Calculated properties

GGA-PBEsol run on monoclinic In2AlGaS4 in Cm, #8 finished: calculated band-gap energy = 0.82 eV
HSE run on trigonal HfTi2SiC4 in P3m1, #156 finished: calculated band-gap energy = 1.38 eV
WC run on gamma-CuI in F-43m finished: calculated direct band gap = 0.951 eV; vs measured: band gap = 3.1 eV (γ, direct)
HSE run on trigonal RhAuSn2 in P-3m1, #164, at the lattice parameters of NiAuSn2 finished: calculated band-gap energy = 0.00 eV
HSE run on Lu4HfZrN6 in C2/m finished: calculated band-gap energy = 0.00 eV
DD-RSH-CAM+SOC run on orthorhombic Bi2SiO5 in Cmc21, #36, applied [001]–[010] shear of +3.6% finished: calculated band-gap energy = 4.67 eV
CAM-B3LYP run on trigonal MgHg2S3 in P3m1, #156 finished: calculated direct band gap = 3.489 eV, G_VRH = 21.12 GPa, isotropic Young's modulus in the Voigt–Reuss–Hill (VRH) scheme = 56.81 GPa, elastic stiffness constant C11 = 90.66 GPa, elastic stiffness constant C12 = 50.33 GPa, elastic stiffness constant C13 = 41.78 GPa
HSE run on α-NaFeO2-type SrHfN2 in R-3m finished: calculated direct band gap = 1.845 eV
r2SCAN+rVV10 run on ZrSnNi4 in F-43m, at 2.5 GPa finished: calculated band-gap energy = 0.00 eV
PET-OMat-S (machine-learned potential) run on monoclinic Sc2InYN4 in P2/m, #10 finished: formation enthalpy = -1.33 eV atom⁻¹
LAK run on tetragonal K2Mg2AsP in P4mm, #99, 1/1 SL finished: electron effective mass = 0.22 m_e
rev-vdW-DF2 run on monoclinic Ba2N2F in C2/c, #15 finished: density of states N(E) averaged over approximately E_F ± 0.2 eV = 0.369 states/eV per atom
SevenNet-l3i5 (machine-learned potential) run on trigonal YGa4ScN6 in P3m1, #156 (remark: without LO-TO splitting) finished: highest phonon wavenumber at q = 0 (without LO–TO splitting) = 659 cm⁻¹
GGA-PBEsol run on trigonal Ga3Al2BP6 in P3m1, #156 finished: lowest Γ-point phonon frequency excluding acoustic modes (imaginary reported as negative) = 53.88 cm⁻¹
r²SCAN run on monoclinic Ta5Pt in P2/m, #10 finished: cell volume per atom = 17.4 Å³/atom
PET-OMat-S (machine-learned potential) run on trigonal Sr3Ag2Mg2P4 in P-3m1, #164 finished: lowest Γ-point phonon frequency excluding acoustic modes (imaginary reported as negative) = 53.39 cm⁻¹